First-principles data

Formula, System, Theory, Remark, "q(EF = E_VBM), GaAs [e]", Lowest-energy charge state with the Fermi level at the GaAs CBM [e]
interstitial H near the interface of HfO2 on Ga-terminated GaAs(001), "5.4 Å into the GaAs from interface 2, the lower cation-terminated (001) face of GaAs against HfO2, bonded to 1 As + 1 Ga at charge +1, bonded to 1 Ga at charge -1", HSE06, one site in one model; shallow levels aren't counted; its depth differs with its charge, 1, -1
As-vacancy defect near the interface of pseudomorphically strained Al₀.₂₅Ga₀.₇₅As on GaAs(001), "distance from interface 1 into GaAs = 0.7 Å, 4 bonds to Ga", HISS, one site in one model; shallow levels aren't counted; the defect moves or rebonds away from this site, 3, -3